Computed values

formula & case & method & remark & result \\
\hline
amorphous In-Ga-Zn-O (In:Ga:Zn = 10:1:1) & In atom (neighbours O at 2.08, 2.14, 2.17, 2.21, 2.27 and 2.31 Å; nearest metal In at 3.21 Å; 4.69 Å from the defect) at an O vacancy (charge +1; the missing O was bonded to 4 In; nearest metals In at 2.2 Å, In at 2.2 Å, In at 2.3 Å, In at 2.3 Å and In at 3.4 Å) & LAK on r²SCAN geometries & not checked against measurements; a learned potential made the glass; it may ionize in a larger cell; the isotropic part lacks core polarization; this form is never the stable one in HSE06 & isotropic ¹¹⁵In hyperfine coupling 145 MHz; principal ¹¹⁵In hyperfine value (smallest in size) 141 MHz; principal ¹¹⁵In hyperfine value (middle in size) 142 MHz; principal ¹¹⁵In hyperfine value (largest in size) 151 MHz \\
amorphous In-Ga-Zn oxide (In:Ga:Zn = 1:2:1) & O atom (bonded to 2 Ga and 1 Zn; 2.57 Å from the defect) at interstitial H (charge +1; as a hydroxyl; nearest metals Zn at 2.4 Å, In at 2.6 Å, In at 2.6 Å, Ga at 2.9 Å and Ga at 3.0 Å) & r²SCAN & such values missed their lab check; a learned potential made the glass & quadrupole coupling C_Q of ¹⁷O 4.96 MHz; field-gradient asymmetry η 0.16 \\